Calculated properties

amorphous indium gallium oxide with an atomic In:Ga ratio of 2:1, O atom (bonded to 1 In and 2 Ga; 2.58 Å from the defect) at interstitial H (charge -1; as H on metal; nearest metals In at 1.7 Å, Ga at 2.6 Å, In at 2.8 Å, In at 3.0 Å and In at 3.4 Å) by HSE06 on r2SCAN geometries (remark: such values missed their lab check; a learned potential made the glass; usually not the lowest form at this charge; includes a lasting rearrangement of the glass) => ¹⁷O quadrupolar coupling constant C_Q 5.90 MHz
amorphous indium zinc oxide with an atomic In:Zn ratio of 5:1, O atom (bonded to 3 In; 2.85 Å from the defect) at interstitial H (charge -1; as H on metal; nearest metals In at 1.9 Å, In at 2.0 Å, Zn at 2.7 Å, In at 2.9 Å and In at 3.5 Å) by LAK on r2SCAN geometries (remark: such values missed their lab check; a learned potential made the glass; usually not the lowest form at this charge; includes a lasting rearrangement of the glass) => ¹⁷O quadrupolar coupling constant C_Q 4.11 MHz
amorphous multicomponent oxide with In, Ga and Zn cations in a mole ratio of 1:4:1, O atom (bonded to 2 In and 2 Ga; 2.92 Å from the defect) at interstitial H (charge -1; as H on metal; nearest metals In at 1.9 Å, Ga at 1.9 Å, Zn at 2.6 Å, Ga at 2.8 Å and Zn at 3.1 Å) by DFT (r2SCAN) (remark: such values missed their lab check; a learned potential made the glass; usually not the lowest form at this charge; includes a lasting rearrangement of the glass) => ¹⁷O quadrupolar coupling constant C_Q -3.13 MHz, quadrupolar asymmetry 0.52
amorphous gallium zinc oxide with an atomic Ga:Zn ratio of 1:1, O atom (bonded to 1 Ga and 3 Zn at 1.86 to 2.16 Å), defect-free, quenched sample 7 by HSE06 on r2SCAN geometries (remark: such values missed their lab check; a learned potential made the glass) => ¹⁷O quadrupolar coupling constant C_Q -3.29 MHz
amorphous gallium zinc oxide with an atomic Ga:Zn ratio of 5:1, O atom (bonded to 3 Ga and 1 Zn at 1.94 to 2.07 Å), defect-free, quenched sample 6 by HSE06 on r2SCAN geometries (remark: such values missed their lab check; a learned potential made the glass) => ¹⁷O quadrupolar coupling constant C_Q -3.35 MHz
amorphous In-Ga-Zn oxide (In:Ga:Zn = 2:3:1), O atom (bonded to 2 In, 1 Ga and 1 Zn; 3.10 Å from the defect) at an O vacancy (charge +2; the missing O was bonded to 2 In and 2 Ga; nearest metals Ga at 2.4 Å, In at 2.5 Å, Ga at 2.6 Å, In at 2.9 Å and In at 3.6 Å) by LAK on r2SCAN geometries (remark: such values missed their lab check; a learned potential made the glass) => ¹⁷O quadrupolar coupling constant C_Q -2.58 MHz
amorphous gallium zinc oxide with an atomic Ga:Zn ratio of 1:2, O atom (bonded to 2 Ga and 1 Zn; 2.86 Å from the defect) at an O vacancy holding one H (charge -1; as H on metal; the missing O was bonded to 1 Ga and 2 Zn; nearest metals Zn at 1.3 Å, Zn at 2.0 Å, Ga at 2.7 Å, Ga at 3.2 Å and Ga at 3.4 Å) by HSE06 on r2SCAN geometries (remark: such values missed their lab check; a learned potential made the glass; metals trap two of the electrons, and in HSE06 such forms are almost never as stable as charge +1) => ¹⁷O quadrupolar coupling constant C_Q 5.99 MHz
amorphous indium gallium oxide with an atomic In:Ga ratio of 1:5, O atom (bonded to 1 In and 2 Ga; 2.56 Å from the defect) at an O vacancy (charge +2; the missing O was bonded to 3 Ga; nearest metals Ga at 2.1 Å, Ga at 2.3 Å, Ga at 2.7 Å, Ga at 2.7 Å and Ga at 3.8 Å) by LAK on r2SCAN geometries (remark: such values missed their lab check; a learned potential made the glass) => ¹⁷O quadrupolar coupling constant C_Q 5.30 MHz